Calculated properties

Formula & Symmetry & System & Theory & Remark & Result \\
\hline
LuMg2SbO6 & R3 & - & DFT-HSE06 & - & calculated least direct gap 5.36 eV \\
Al8CoIn3Sb12 & P1, no. 1 & (110) surface plane & r2SCAN+rVV10 & - & surface energy 0.83 J/m2 \\
BaHf7O16Ru & P1, no. 1 & - & DFT-r2SCAN & - & volume 12.6 Å³/atom \\
BeSiZr & P63/mmc, no. 194 & (0001) surface plane & RPBE & - & adsorption energy of CO by RPBE -2.79 eV \\
thortveitite-type Ca2As2O7 & C2/m & - & DD-r2SCANH with spin-orbit coupling & - & calculated band gap 7.78 eV \\
Sr8Mn2FeN8 & C2/m & (11-1) surface & DFT-r2SCAN & - & surface energy 0.74 J/m2 \\
O4SnZr & P2/c, no. 13 & (111) surface plane, against: InP & DFT-r2SCAN & about 0.4 eV less on a face of like energy & semilocal ionisation energy 7.66 eV; semilocal electron affinity 3.53 eV \\
Mg3SbN & Pm-3m & - & DFT-r2SCAN & - & shear modulus 68 GPa; Young's modulus 162 GPa \\
cubic Ca2Sn & Fm-3m & (110) surface & r2SCAN+rVV10 & - & surface energy 0.74 J/m2 \\
spinel N4Sn3 & Fd-3m, no. 227 & face: (1 0 0) & a search for surface states (r2SCAN) & may differ on a face or cut of like energy & calculated part of the gap that surface states fill 1.04 eV \\
AgCd2Se4Tl & I-42m, no. 121 & neutral Se vacancy & DFT-r2SCAN & - & change of the net moment by a vacancy 0.00 μB \\
ilmenite-type MnNiO3 & - & - & DFT-r2SCAN & - & elongation of the equilibrium shape 1; flatness of the equilibrium shape 1.56; share of the equilibrium shape on its main form of face 42 %; mean surface energy of the equilibrium shape 1.397 J/m²; formation energy of a 5 nm particle -1.638 eV per atom; sphericity of the equilibrium shape 0.91 \\
SbSeI & Pnma & (301) surface & r2SCAN+rVV10 & - & surface energy 0.22 J/m2 \\
In4Se4Sn & Pa-3, no. 205 & - & HSE06+D3 & - & formation energy -0.56 eV/atom \\
Ge4Ni7 & Imm2, no. 44 & - & DFT-r2SCAN & - & volume 12.0 Å³/atom \\
NaNbO3 & Pmc21 & (210) surface & DFT-r2SCAN & - & surface energy 0.94 J/m2 \\